First-principles data

mBJ gives K₂TaNbO₆ [P4/mmm, No. 123] (remark: doubtful) an orientationally averaged effective hole mass (harmonic average) of 1.642 m_e.
GGA-PBE predicts that InGaP₂ [P3m1, No. 156] has an orientationally averaged effective hole mass (harmonic average) of 0.181 m_e.
WC gives BaSrO₂ [R3̄m, No. 166] ((0001)-plane biaxial strain: -4.5%, cell clamped out of plane) an orientationally averaged effective hole mass (harmonic average) of 1.093 m_e, an E_strained − E_unstrained of 54.50 meV per atom and a mean in-plane stress σ∥ (positive = tensile) of -11.47 GPa.
GGA-PBEsol predicts that CsYF₄ [R3̄m, No. 166] (remark: doubtful) has an orientationally averaged effective hole mass (harmonic average) of 4.118 m_e.
SCAN predicts that BaSrHf₂O₆ [P4/mmm, No. 123] (remark: doubtful) has an orientationally averaged effective hole mass (harmonic average) of 1.258 m_e.
GGA-PBE gives SiO₂ [P6₂22, No. 180] ([11̄00] axis strained uniaxially by -1.5%) (remark: doubtful) an orientationally averaged effective hole mass (harmonic average) of 2.946 m_e.
GGA-PBE gives Y₂Hf₂O₇ pyrochlore ([110] axis strained uniaxially by +1%) (remark: doubtful: the differences between the cells may be largely numerical noise or rounding) an orientationally averaged effective hole mass (harmonic average) of 0.775 m_e.
GGA-PBEsol predicts that ZrSnSSe₃ [P3m1, No. 156] ((0001)-plane biaxial strain: +2.4%) has an orientationally averaged effective hole mass (harmonic average) of 0.588 m_e.
GGA-PBEsol predicts that AlBN₂ [P4̄m2, No. 115] ((110)-plane biaxial strain: +2%, cell clamped out of plane) has an orientationally averaged effective hole mass (harmonic average) of 0.681 m_e, an E_strained − E_unstrained of 11.91 meV per atom and a mean in-plane stress σ∥ (positive = tensile) of 11.68 GPa.
GGA-PBE predicts that MgCd₃Se₄ [Amm2, No. 38] ([100] axis strained uniaxially by -3%) has an orientationally averaged effective hole mass (harmonic average) of 0.224 m_e, an E_strained − E_unstrained of 3.703 meV per atom and a stress along the uniaxial loading direction (positive for tension) of -1.340 GPa.
rev-vdW-DF2 predicts that CuBiSeCl2 [Cmcm] (on the lattice of CuBiSCl2) (remark: doubtful) has an orientationally averaged effective hole mass (harmonic average) of 1.126 m_e.
GGA-PBE predicts that rocksalt KBr [Fm3̄m, No. 225] has an orientationally averaged effective hole mass (harmonic average) of 1.444 m_e.
mBJ gives Zr₂GeSiO₈ [Cmm2, No. 35] an orientationally averaged effective hole mass (harmonic average) of 2.529 m_e.
rev-vdW-DF2 gives clinopyroxene MgGeO3 [C2/c] (at 1.5 GPa) an orientationally averaged effective hole mass (harmonic average) of 2.101 m_e.
GGA-PBEsol predicts that Sn₂HfZrO₆ [Fm3̄m, No. 225] has an orientationally averaged effective hole mass (harmonic average) of 0.376 m_e.
GGA-PBEsol predicts that rutile GeO₂ [P4₂/mnm, No. 136] ((100)-plane biaxial strain: +1%) has an orientationally averaged effective hole mass (harmonic average) of 1.359 m_e, an E_strained − E_unstrained of 2.212 meV per atom and a mean in-plane stress σ∥ (positive = tensile) of 3.822 GPa.